crystal & symmetry & system & theory & remark & result \\
\hline
monoclinic hafnium oxide & - & Cr interstitial & r²SCAN & - & Bader charge of the Cr atom in charge state -2 0.38 e \\
tetragonal barium titanate & P4mm, No. 99 & Cr interstitial & r²SCAN & the perfect host is probably unstable at 0 K & Bader charge of the Cr atom in charge state +6 2.09 e; Bader charge of the Cr atom in charge state +5 2.00 e; Bader charge of the Cr atom in charge state +4 1.86 e; Bader charge of the Cr atom in charge state +3 1.66 e; Bader charge of the Cr atom in charge state +2 1.37 e \\
zinc telluride (ZnTe) & - & Cr atom occupying a Zn lattice site & r2SCAN+rVV10 & - & Bader charge of the Cr atom in charge state +1 0.99 e; Bader charge of the Cr atom in charge state 0 0.91 e; Bader charge of the Cr atom in charge state -1 0.69 e \\
B-niobium pentoxide & - & Cr atom occupying a Nb lattice site & r²SCAN & - & Bader charge of the Cr atom in charge state +1 2.28 e; Bader charge of the Cr atom in charge state 0 2.21 e; Bader charge of the Cr atom in charge state -1 2.10 e; Bader charge of the Cr atom in charge state -2 1.94 e \\
indium antimonide (InSb) & - & Cr atom occupying an In lattice site & r2SCAN+rVV10 & - & Bader charge of the Cr atom in charge state 0 0.78 e \\
zinc-blende InP & F-43m & interstitial Cr & r2SCAN+rVV10 & - & Bader charge of the Cr atom in charge state +2 0.93 e; Bader charge of the Cr atom in charge state +1 0.78 e \\
Cr on Mo's site beside an adatom of H in free-standing monolayer 2H-MoS2 & - & - & HSE06 & such sites, shapes and spins missed their lab check & Bader charge on Cr (q = -1) 1.23 e; shortest H–S bond length, charge state -1 1.35 angstrom; height of the H atom above the outermost atomic plane (q = -1) 1.10 angstrom; Bader charge on H (q = -1) 0.01 e \\
Ta3N5 & Cmcm & interstitial Cr & r²SCAN & - & Bader charge of the Cr atom in charge state +6 1.80 e; Bader charge of the Cr atom in charge state +4 1.70 e; Bader charge of the Cr atom in charge state +3 1.58 e; Bader charge of the Cr atom in charge state +2 1.36 e; Bader charge of the Cr atom in charge state +1 1.18 e \\